Simulation summary

[r2SCAN meta-GGA] cubic diamond (carbon), -1.5% uniaxial strain along [110]: static dielectric constant ε0 = 5.8; vs expt.: unstrained C (cubic, Fd-3m): static permittivity = 5.7
[DFT (PBE)] MoReS4, sheet, +0.8% biaxial strain in its plane: average distance from each atom to its closest neighbor = 2.397 Å, vertical distance between the top and bottom atoms = 3.226 Å, distance from molybdenum to the closest atom in its first coordination shell = 2.407 Å, longest center-to-vertex distance in the Mo coordination polyhedron = 2.469 Å
[MACE-MPA-0 (machine-learned potential)] AgPd₂AuSb₂ (No. 156): formation energy per atom = -0.16 eV/atom
[PW91] Sr₂Ag₅Zn₅ (No. 183), +1.5% biaxial strain in the (0001) plane (remark: doubtful): near-Fermi-level density of states (DOS, window half-width ≈ 0.4 eV) = 0.461 states/eV per atom
[r2SCAN meta-GGA] Ti9Nb (P-6m2), +3% uniaxial strain along [0001]: near-Fermi-level density of states (DOS, window half-width ≈ 0.2 eV) = 1.091 states/eV per atom, ΔE vs. the undeformed cell = 6.751 meV/atom, σ_uniaxial (tensile > 0) = 4.541 GPa
[r2SCAN meta-GGA] Ti₂ZrMoSi₄ (No. 6): near-Fermi-level density of states (DOS, window half-width ≈ 0.2 eV) = 0.506 states/eV per atom
[MACE-MPA-0+D3(BJ) (machine-learned potential)] Ga₂S₂Te (No. 109): average volume per atom = 25.7 Å3/atom
[DFT (PBEsol)] Ag₉CuIn₂Sn₄ (No. 8), +2% uniaxial strain along [100]: lattice constant a = 10.82 Å, b-axis lattice constant = 9.570 Å, cell length c = 5.902 Å, ρ_calc = 9.463 g/cm3, average distance from each atom to its closest neighbor = 2.851 Å, distance from copper to the closest atom in its first coordination shell = 2.773 Å
[r²SCAN+rVV10] AlB₂N₃ (No. 42), at 3 GPa: theoretical Eg (direct) = 4.030 eV
[DFT (PBEsol)] CsGeClI2 (Pmmm): transverse elastic wave velocity in the polycrystal = 1.593 km s⁻¹, Debye temperature (elastic) = 159.8 K
[DFT (PBE)] Hf₅Al₂C₃ (No. 166): lattice constant a = 3.283 Å, cell length c = 51.12 Å, ρ_calc = 10.25 g/cm3, average distance from each atom to its closest neighbor = 2.411 Å, distance from hafnium to the closest atom in its first coordination shell = 2.230 Å, longest center-to-vertex distance in the Hf coordination polyhedron = 2.349 Å
[DFT (PBEsol)] Mg₂GaVP₄ (No. 82), +1% biaxial strain in the (100) plane: minimum optical phonon frequency ω_min at the Γ point (imaginary modes negative) = 78.68 1/cm
[DFT-LDA] NbWO4 (I-4m2), +2.25% uniaxial strain along [100]: average volume per atom = 10.9 Å3/atom
[SevenNet-l3i5 (machine-learned potential)] PbHgTe₂ (No. 156): Voigt–Reuss–Hill shear modulus = 3.38 GPa, Hill-averaged Young's modulus = 9.68 GPa, C11 = 33.40 GPa, C12 = 18.49 GPa, C13 = 19.03 GPa, C33 = 43.03 GPa
[r2SCAN meta-GGA] Mn₆AuAlC₂ (No. 123): theoretical band gap = 0.00 eV
[r²SCAN+rVV10] manganese disulfide (MnS₂) (No. 166): maximum local spin moment = 3.158 Bohr magnetons; vs expt.: MnS2 (Pa-3): ordered moment = 5 μB (for Mn, 4.2 K)